DFT results

| crystal | space group | functional | high-frequency dielectric constant ε∞ |
|---|---|---|---|
| triclinic CrTi2O5 | #2 | HSE06, on the structure from r²SCAN+U | 5.48 |